Simulation summary

## In2GaAsSb2 (Imm2), (0 1 0)-oriented surface, 13.5 Å slab
revPBE+D3 results
remark: doubtful: so small a gap may close between the k-points
calculated band gap: 0.02 eV

## NbWO4 (Cmmm), (100) surface, 7.0 Å film
r2SCAN results
average distance from each atom to its closest neighbor: 1.939 Å
slab thickness d between the centres of the outermost atoms: 6.953 Å
shortest nearest-neighbor distance: 1.853 Å

## magnesium vanadium oxide MgV2O6 (C2/m), (1 1 0)-oriented surface, 6.5 Å slab
LDA results
calculated E_g (direct): 2.491 eV

## Fe2As (P4/nmm), (100) surface, 8.9 Å film
PBEsol results
density of states within about 0.2 eV of the Fermi energy: 0.964 states/eV per atom
maximum site-projected spin moment: 2.549 μ_B

## In6Ga4Al2As9N3 (P3m1)
r2SCAN results
density of states within about 0.4 eV of the Fermi energy: 0.086 states/eV per atom

## indium gallium phosphide InGa2P3 (Imm2)
HSE06@PBE results
calculated band gap: 2.11 eV

## intermetallic LiAgAu2 (F222)
PBEsol results
density of states within about 0.4 eV of the Fermi energy: 0.247 states/eV per atom

## NbW2Mo (C2/m)
rSCAN results
density of states within about 0.4 eV of the Fermi energy: 0.441 states/eV per atom